{"formula": "amorphous InGaZnO4", "case": "Zn atom (bonded to 4 O and 1 H; to 4 O without the defect; 1.74 Å from the defect) at interstitial H (charge -1; as H on metal; nearest metals Zn at 1.6 Å, Zn at 1.7 Å, Ga at 2.5 Å, Ga at 2.8 Å and In at 3.5 Å)", "xc": "LAK on r2SCAN geometries", "remark": "such values missed their lab check; a learned potential made the glass; usually not the lowest form at this charge; includes a lasting rearrangement of the glass", "⁶⁷Zn quadrupolar coupling constant C_Q [MHz]": 27.2}